Computed values

Within r2SCAN, an O atom (bonded to 2 In and 1 Ga; 2.76 Å from the defect) at an O vacancy (charge 0; the missing O was bonded to 1 In, 1 Ga and 1 Zn; nearest metals Zn at 1.7 Å, In at 1.7 Å, Ga at 2.8 Å, In at 3.1 Å and Ga at 3.3 Å) in underdense amorphous InGaZnO₄ of density 5.24 g/cm³ (remark: not checked against measurements; a learned potential made the glass; with the core hole its sign may differ) is found to have a ΔEB(O 1s, initial state) with respect to the pristine-film O average of -0.32 eV and an O 1s binding energy shift in the initial-state approximation, relative to the same atom without the defect of -0.11 eV.

Within r2SCAN, an O atom (bonded to 1 In and 3 Zn; 3.29 Å from the defect) at interstitial H (charge +1; as a hydroxyl; nearest metals Zn at 2.3 Å, Zn at 2.4 Å, In at 2.4 Å, Zn at 2.4 Å and In at 2.8 Å) in amorphous indium-zinc oxide (1:2 In:Zn) (remark: not checked against measurements; a learned potential made the glass; without the cell's charged background, about 0.2 eV higher per unit of positive charge; with the core hole its sign may differ) is found to have a ΔEB(O 1s, initial state) with respect to the pristine-film O average of -0.16 eV and an O 1s binding energy shift in the initial-state approximation, relative to the same atom without the defect of 0.04 eV.

Within r2SCAN, an O atom (bonded to 3 In and 1 Zn; 3.46 Å from the defect) at interstitial H (charge -1; as a hydroxyl; nearest metals Zn at 2.6 Å, In at 2.7 Å, In at 2.8 Å, In at 3.0 Å and Ga at 3.2 Å) in amorphous mixed oxide of indium, gallium and zinc in the atomic proportions 2:2:1 (remark: not checked against measurements; a learned potential made the glass; metals trap two of the electrons, and in HSE06 such forms are almost never as stable as charge +1; includes a lasting rearrangement of the glass; without the cell's charged background, about 0.2 eV higher per unit of positive charge; with the core hole its sign may differ) is found to have a ΔEB(O 1s, initial state) with respect to the pristine-film O average of -0.13 eV and an O 1s binding energy shift in the initial-state approximation, relative to the same atom without the defect of -0.29 eV.

An O atom (bonded to 2 In and 1 Zn; 3.16 Å from the defect) at an O vacancy (charge +2; the missing O was bonded to 1 In, 1 Ga and 2 Zn; nearest metals Zn at 2.0 Å, Ga at 2.1 Å, In at 2.3 Å, Zn at 2.8 Å and Zn at 3.0 Å) in amorphous mixed oxide of indium, gallium and zinc in the atomic proportions 5:1:6 was studied in r2SCAN (remark: not checked against measurements; a learned potential made the glass; without the cell's charged background, about 0.2 eV higher per unit of positive charge; with the core hole its sign may differ), where its ΔEB(O 1s, initial state) with respect to the pristine-film O average equals -0.32 eV and its O 1s binding energy shift in the initial-state approximation, relative to the same atom without the defect equals 0.36 eV.

Within r2SCAN, an O atom (bonded to 2 Ga and 1 Zn; to 2 Ga and 2 Zn without the defect; 3.69 Å from the defect) at an O vacancy (charge +2; the missing O was bonded to 1 In, 1 Ga and 2 Zn; nearest metals Ga at 2.0 Å, Zn at 2.1 Å, Zn at 2.6 Å, In at 2.7 Å and Zn at 3.2 Å) in amorphous mixed oxide of indium, gallium and zinc in the atomic proportions 1:1:4 (remark: not checked against measurements; a learned potential made the glass; includes a lasting rearrangement of the glass; without the cell's charged background, about 0.2 eV higher per unit of positive charge; with the core hole its sign may differ) is found to have a ΔEB(O 1s, initial state) with respect to the pristine-film O average of 0.34 eV and an O 1s binding energy shift in the initial-state approximation, relative to the same atom without the defect of -0.22 eV.

Within r2SCAN, an O atom (bonded to 4 In; to 3 In without the defect; 3.96 Å from the defect) at an O vacancy (charge 0; the missing O was bonded to 4 In; nearest metals In at 1.9 Å, In at 2.1 Å, In at 2.3 Å, In at 3.0 Å and Ga at 3.2 Å) in amorphous indium-gallium oxide (3:1 In:Ga) (remark: not checked against measurements; a learned potential made the glass; it may ionize in a larger cell; with the core hole its sign may differ) is found to have a ΔEB(O 1s, initial state) with respect to the pristine-film O average of -0.34 eV and an O 1s binding energy shift in the initial-state approximation, relative to the same atom without the defect of 0.02 eV.

Within r2SCAN, an O atom (bonded to 1 In, 1 Ga and 1 Zn; 2.93 Å from the defect) at interstitial H (charge -1; as a hydroxyl; nearest metals Zn at 2.1 Å, Zn at 2.3 Å, Ga at 2.3 Å, In at 2.7 Å and In at 3.0 Å) in amorphous mixed oxide of indium, gallium and zinc in the atomic proportions 2:1:1 (remark: not checked against measurements; a learned potential made the glass; it may ionize in a larger cell; metals trap two of the electrons, and in HSE06 such forms are almost never as stable as charge +1; without the cell's charged background, about 0.2 eV higher per unit of positive charge; with the core hole its sign may differ) is found to have a ΔEB(O 1s, initial state) with respect to the pristine-film O average of -0.30 eV and an O 1s binding energy shift in the initial-state approximation, relative to the same atom without the defect of 0.17 eV.

Within r2SCAN, an O atom (bonded to 3 Ga and 1 Zn; 3.43 Å from the defect) at an O vacancy holding one H (charge +1; as H on metal; the missing O was bonded to 2 Ga and 1 Zn; nearest metals Ga at 1.7 Å, Zn at 1.9 Å, Ga at 2.1 Å, Ga at 2.9 Å and In at 3.5 Å) in amorphous mixed oxide of indium, gallium and zinc in the atomic proportions 1:3:2 (remark: not checked against measurements; a learned potential made the glass; without the cell's charged background, about 0.2 eV higher per unit of positive charge; with the core hole its sign may differ) is found to have a ΔEB(O 1s, initial state) with respect to the pristine-film O average of 0.25 eV and an O 1s binding energy shift in the initial-state approximation, relative to the same atom without the defect of 0.06 eV.

An O atom (bonded to 2 In and 2 Zn; 3.35 Å from the defect) at interstitial H (charge +1; as a hydroxyl; nearest metals Zn at 2.3 Å, Ga at 2.4 Å, Zn at 2.7 Å, In at 2.8 Å and Ga at 2.9 Å) in amorphous mixed oxide of indium, gallium and zinc in the atomic proportions 3:1:2 was studied in r2SCAN (remark: not checked against measurements; a learned potential made the glass; without the cell's charged background, about 0.2 eV higher per unit of positive charge; with the core hole its sign may differ), where its ΔEB(O 1s, initial state) with respect to the pristine-film O average equals 0.24 eV and its O 1s binding energy shift in the initial-state approximation, relative to the same atom without the defect equals 0.37 eV.

Within r2SCAN, an O atom (bonded to 3 In and 1 Zn; 3.70 Å from the defect) at an O vacancy holding one H (charge -1; as H on metal; the missing O was bonded to 3 In and 1 Zn; nearest metals Zn at 1.6 Å, In at 2.1 Å, In at 2.2 Å, In at 3.6 Å and In at 3.7 Å) in amorphous mixed oxide of indium, gallium and zinc in the atomic proportions 4:1:1 (remark: not checked against measurements; a learned potential made the glass; it may ionize in a larger cell; metals trap two of the electrons, and in HSE06 such forms are almost never as stable as charge +1; includes a lasting rearrangement of the glass; without the cell's charged background, about 0.2 eV higher per unit of positive charge; with the core hole its sign may differ) is found to have a ΔEB(O 1s, initial state) with respect to the pristine-film O average of 0.02 eV and an O 1s binding energy shift in the initial-state approximation, relative to the same atom without the defect of -0.41 eV.

An O atom (bonded to 2 Ga and 1 Zn; 3.05 Å from the defect) at an O vacancy (charge +2; the missing O was bonded to 1 Ga and 3 Zn; nearest metals Ga at 2.1 Å, Zn at 2.2 Å, Zn at 2.2 Å, Zn at 2.2 Å and Ga at 3.0 Å) in amorphous Ga-Zn oxide (Ga:Zn = 1:1) was studied in r2SCAN (remark: not checked against measurements; a learned potential made the glass; includes a lasting rearrangement of the glass; without the cell's charged background, about 0.2 eV higher per unit of positive charge; with the core hole its sign may differ), where its ΔEB(O 1s, initial state) with respect to the pristine-film O average equals 0.45 eV and its O 1s binding energy shift in the initial-state approximation, relative to the same atom without the defect equals 0.13 eV.

An O atom (bonded to 2 In and 2 Zn; 3.13 Å from the defect) at interstitial H (charge +1; as a hydroxyl; nearest metals Zn at 2.5 Å, Zn at 2.5 Å, In at 2.7 Å, Zn at 2.7 Å and In at 3.0 Å) in amorphous mixed oxide of indium, gallium and zinc in the atomic proportions 2:1:3 was studied in r2SCAN (remark: not checked against measurements; a learned potential made the glass; without the cell's charged background, about 0.2 eV higher per unit of positive charge; with the core hole its sign may differ), where its ΔEB(O 1s, initial state) with respect to the pristine-film O average equals 0.36 eV and its O 1s binding energy shift in the initial-state approximation, relative to the same atom without the defect equals 0.07 eV.

Within r2SCAN, an O atom (of a hydroxyl; neighbours In at 2.17 Å (which has 6 O), In at 2.21 Å (6 O), In at 2.34 Å (6 O); H at 1.007 Å; 1.01 Å from the defect) at interstitial H (charge -1; as a hydroxyl; nearest metals In at 2.4 Å, In at 2.6 Å, In at 2.7 Å, In at 2.8 Å and Ga at 3.1 Å) in amorphous indium-gallium oxide (2:1 In:Ga) (remark: not checked against measurements; a learned potential made the glass; metals trap two of the electrons, and in HSE06 such forms are almost never as stable as charge +1; without the cell's charged background, about 0.2 eV higher per unit of positive charge; with the core hole its sign may differ) is found to have a ΔEB(O 1s, initial state) with respect to the pristine-film O average of 0.86 eV and an O 1s binding energy shift in the initial-state approximation, relative to the same atom without the defect of 1.67 eV.

Within PBEsol on r2SCAN geometries, the model's only O atom bonded to one Al and one Ru in the amorphous Al2O3 in a stack of amorphous Al2O3 between Ru(0001) electrodes (remark: atoms' shifts narrowly missed their lab check; one small model of the interface; the stack has a lower, rebuilt form; the shift's zero is unsure by a few tenths of an eV) is found to have an initial-state O 1s binding-energy shift (relative to the mean line 3 to 5.5 Å from the metal in the amorphous Al2O3) of -0.21 eV.

An O atom (bonded to 2 In, 1 Ga and 1 Zn; 3.50 Å from the defect) at an O vacancy (charge +2; the missing O was bonded to 2 In, 1 Ga and 1 Zn; nearest metals Zn at 1.8 Å, Ga at 2.5 Å, In at 2.6 Å, In at 2.7 Å and Zn at 3.5 Å) in amorphous mixed oxide of indium, gallium and zinc in the atomic proportions 4:2:3 was studied in r2SCAN (remark: not checked against measurements; a learned potential made the glass; the structure isn't a minimum in HSE06; without the cell's charged background, about 0.2 eV higher per unit of positive charge; with the core hole its sign may differ), where its ΔEB(O 1s, initial state) with respect to the pristine-film O average equals 0.03 eV and its O 1s binding energy shift in the initial-state approximation, relative to the same atom without the defect equals -0.23 eV.

An O atom (bonded to 3 Zn; 2.81 Å from the defect) at an O vacancy (charge +2; the missing O was bonded to 4 Zn; nearest metals Zn at 2.1 Å, Zn at 2.5 Å, Zn at 2.6 Å, Zn at 2.7 Å and Zn at 3.7 Å) in amorphous In-Zn oxide (In:Zn = 1:5) was studied in r2SCAN (remark: not checked against measurements; a learned potential made the glass; includes a lasting rearrangement of the glass; without the cell's charged background, about 0.2 eV higher per unit of positive charge; with the core hole its sign may differ), where its ΔEB(O 1s, initial state) with respect to the pristine-film O average equals -0.29 eV and its O 1s binding energy shift in the initial-state approximation, relative to the same atom without the defect equals 0.45 eV.

An O atom (bonded to 2 In and 1 Ga; 2.66 Å from the defect) at interstitial H (charge -1; as a hydroxyl; nearest metals Ga at 2.5 Å, In at 2.5 Å, Ga at 2.5 Å, Ga at 2.8 Å and In at 2.9 Å) in amorphous In-Ga oxide (In:Ga = 1:5) was studied in r2SCAN (remark: not checked against measurements; a learned potential made the glass; metals trap two of the electrons, and in HSE06 such forms are almost never as stable as charge +1; without the cell's charged background, about 0.2 eV higher per unit of positive charge; with the core hole its sign may differ), where its ΔEB(O 1s, initial state) with respect to the pristine-film O average equals -0.53 eV and its O 1s binding energy shift in the initial-state approximation, relative to the same atom without the defect equals -0.25 eV.

An O atom (bonded to 2 In and 2 Ga; 3.09 Å from the defect) at interstitial H (charge -1; as H on metal; nearest metals In at 1.8 Å, Ga at 2.1 Å, In at 2.3 Å, Ga at 3.3 Å and In at 3.4 Å) in amorphous In-Ga oxide (In:Ga = 1:1) was studied in r2SCAN (remark: not checked against measurements; a learned potential made the glass; usually not the lowest form at this charge; without the cell's charged background, about 0.2 eV higher per unit of positive charge; with the core hole its sign may differ), where its ΔEB(O 1s, initial state) with respect to the pristine-film O average equals -0.34 eV and its O 1s binding energy shift in the initial-state approximation, relative to the same atom without the defect equals -0.13 eV.

An O atom (bonded to 3 In and 1 Zn; 2.65 Å from the defect) at an O vacancy holding one H (charge -1; as H on metal; the missing O was bonded to 2 In, 1 Ga and 1 Zn; nearest metals In at 1.5 Å, In at 1.8 Å, In at 2.6 Å, In at 2.8 Å and Ga at 3.4 Å) in amorphous mixed oxide of indium, gallium and zinc in the atomic proportions 2:3:1 was studied in r2SCAN (remark: not checked against measurements; a learned potential made the glass; metals trap two of the electrons, and in HSE06 such forms are almost never as stable as charge +1; without the cell's charged background, about 0.2 eV higher per unit of positive charge; with the core hole its sign may differ), where its ΔEB(O 1s, initial state) with respect to the pristine-film O average equals 0.07 eV and its O 1s binding energy shift in the initial-state approximation, relative to the same atom without the defect equals 0.28 eV.

An O atom (bonded to 4 Zn; 3.02 Å from the defect) at interstitial H (charge -1; as H on metal; nearest metals Zn at 1.6 Å, Zn at 1.7 Å, Zn at 2.2 Å, Zn at 2.8 Å and Zn at 3.2 Å) in amorphous gallium-zinc oxide (1:5 Ga:Zn) was studied in r2SCAN (remark: not checked against measurements; a learned potential made the glass; usually not the lowest form at this charge; includes a lasting rearrangement of the glass; without the cell's charged background, about 0.2 eV higher per unit of positive charge; with the core hole its sign may differ), where its ΔEB(O 1s, initial state) with respect to the pristine-film O average equals -0.04 eV and its O 1s binding energy shift in the initial-state approximation, relative to the same atom without the defect equals 0.09 eV.

Within r2SCAN, an O atom (bonded to 2 Ga and 1 Zn; 3.01 Å from the defect) at an O vacancy (charge 0; the missing O was bonded to 3 Ga; nearest metals Ga at 1.4 Å, Ga at 1.5 Å, Ga at 2.1 Å, Ga at 3.2 Å and Ga at 3.3 Å) in amorphous Ga-Zn oxide (Ga:Zn = 5:1) (remark: not checked against measurements; a learned potential made the glass; with the core hole its sign may differ) is found to have a ΔEB(O 1s, initial state) with respect to the pristine-film O average of -0.30 eV and an O 1s binding energy shift in the initial-state approximation, relative to the same atom without the defect of -0.13 eV.

Within r2SCAN, an O atom (neighbours Zn at 1.88 Å (which has 4 O), Zn at 1.94 Å (3 O), In at 2.11 Å (5 O), Zn at 2.41 Å (5 O); 3.21 Å from the defect) at an O vacancy (charge 0; the missing O was bonded to 1 Ga and 3 Zn; nearest metals Zn at 1.5 Å, Zn at 1.6 Å, Zn at 1.9 Å, Ga at 2.6 Å and Zn at 3.1 Å) in amorphous mixed oxide of indium, gallium and zinc in the atomic proportions 1:3:6 (remark: not checked against measurements; a learned potential made the glass; includes a lasting rearrangement of the glass; with the core hole its sign may differ) is found to have a ΔEB(O 1s, initial state) with respect to the pristine-film O average of -0.34 eV and an O 1s binding energy shift in the initial-state approximation, relative to the same atom without the defect of -0.68 eV.

Within r2SCAN, an O atom (bonded to 1 In, 1 Ga and 1 Zn; 2.64 Å from the defect) at interstitial H (charge -1; as H on metal; nearest metals Ga at 1.7 Å, In at 2.1 Å, In at 2.4 Å, Zn at 2.8 Å and In at 3.0 Å) in amorphous mixed oxide of indium, gallium and zinc in the atomic proportions 1:2:1 (remark: not checked against measurements; a learned potential made the glass; usually not the lowest form at this charge; includes a lasting rearrangement of the glass; without the cell's charged background, about 0.2 eV higher per unit of positive charge; with the core hole its sign may differ) is found to have a ΔEB(O 1s, initial state) with respect to the pristine-film O average of -0.38 eV and an O 1s binding energy shift in the initial-state approximation, relative to the same atom without the defect of -0.16 eV.

Within r2SCAN, an O atom (bonded to 1 In and 2 Ga; 3.64 Å from the defect) at interstitial H (charge +1; as a hydroxyl; nearest metals In at 2.6 Å, Zn at 2.7 Å, In at 2.7 Å, Ga at 2.7 Å and In at 2.8 Å) in amorphous mixed oxide of indium, gallium and zinc in the atomic proportions 3:1:1 (remark: not checked against measurements; a learned potential made the glass; without the cell's charged background, about 0.2 eV higher per unit of positive charge; with the core hole its sign may differ) is found to have a ΔEB(O 1s, initial state) with respect to the pristine-film O average of 0.47 eV and an O 1s binding energy shift in the initial-state approximation, relative to the same atom without the defect of 0.03 eV.

An O atom (bonded to 1 In and 3 Zn; 2.99 Å from the defect) at interstitial H (charge -1; as H on metal; nearest metals In at 2.0 Å, In at 2.1 Å, Zn at 2.4 Å, Zn at 2.6 Å and Zn at 2.7 Å) in amorphous In-Zn oxide (In:Zn = 1:3) was studied in r2SCAN (remark: not checked against measurements; a learned potential made the glass; usually not the lowest form at this charge; without the cell's charged background, about 0.2 eV higher per unit of positive charge; with the core hole its sign may differ), where its ΔEB(O 1s, initial state) with respect to the pristine-film O average equals -0.21 eV and its O 1s binding energy shift in the initial-state approximation, relative to the same atom without the defect equals -0.19 eV.

An O atom (bonded to 3 Ga; 3.75 Å from the defect) at interstitial H (charge +1; as a hydroxyl; nearest metals Ga at 2.4 Å, Zn at 2.5 Å, Zn at 2.5 Å, Ga at 2.7 Å and Ga at 2.8 Å) in amorphous gallium-zinc oxide (2:1 Ga:Zn) was studied in r2SCAN (remark: not checked against measurements; a learned potential made the glass; without the cell's charged background, about 0.2 eV higher per unit of positive charge; with the core hole its sign may differ), where its ΔEB(O 1s, initial state) with respect to the pristine-film O average equals 0.87 eV and its O 1s binding energy shift in the initial-state approximation, relative to the same atom without the defect equals 0.24 eV.

An O atom (bonded to 1 Ga and 3 Zn; 3.92 Å from the defect) at an O vacancy holding two H (charge +2; as one H on metal and a hydroxyl; the missing O was bonded to 1 In, 1 Ga and 2 Zn; nearest metals In at 2.0 Å, Zn at 2.2 Å, Zn at 2.4 Å, Ga at 2.6 Å and Zn at 3.5 Å) in amorphous mixed oxide of indium, gallium and zinc in the atomic proportions 1:1:2 was studied in r2SCAN (remark: not checked against measurements; a learned potential made the glass; includes a lasting rearrangement of the glass; without the cell's charged background, about 0.2 eV higher per unit of positive charge; with the core hole its sign may differ), where its ΔEB(O 1s, initial state) with respect to the pristine-film O average equals -0.01 eV and its O 1s binding energy shift in the initial-state approximation, relative to the same atom without the defect equals 0.15 eV.

Within r2SCAN, an O atom (neighbours Zn at 2.04 Å (which has 4 O), In at 2.15 Å (6 O), In at 2.18 Å (6 O), In at 2.41 Å (6 O)) in amorphous indium-zinc oxide (1:1 In:Zn) (pristine, quenched model 4) (remark: not checked against measurements; a learned potential made the glass) is found to have a ΔEB(O 1s, initial state) with respect to the pristine-film O average of -0.27 eV.

Within r2SCAN, an O atom (bonded to 2 In and 2 Zn; 3.14 Å from the defect) at an O vacancy (charge 0; the missing O was bonded to 1 Ga and 2 Zn; nearest metals Ga at 1.6 Å, Zn at 1.7 Å, Zn at 1.7 Å, Zn at 3.0 Å and Zn at 3.2 Å) in amorphous mixed oxide of indium, gallium and zinc in the atomic proportions 5:1:3 (remark: not checked against measurements; a learned potential made the glass; with the core hole its sign may differ) is found to have a ΔEB(O 1s, initial state) with respect to the pristine-film O average of 0.35 eV and an O 1s binding energy shift in the initial-state approximation, relative to the same atom without the defect of 0.01 eV.